Calculated properties

We ran r2SCAN meta-GGA on the (111) surface of CsCN7 in P212121 (ending in N (out of CsN2) over N (out of CN2), N, half a plane of N, N, half a plane of N and N, from the bulk band edges) and found that its ionization energy is 6.28 eV. We ran HSE06 hybrid DFT on a (110)-oriented surface of Ga₂Ca₃Si₃O₁₂ in Ia3̄d (terminated by half a plane of O, with 2 O beneath, from the bulk band edges) and found that its ionization energy is 8.20 eV. When a (0001)-oriented surface of nordenskiöldine (CaSnB₂O₆) (terminated by half a plane of Ca, with BO₃ beneath, from the bulk band edges) is calculated with r2SCAN meta-GGA, the ionization energy is 5.03 eV. When the (001) surface of PuOF in P4/nmm (ending in F over Pu, from the bulk band edges) is calculated with r2SCAN meta-GGA, the ionization energy is 4.10 eV.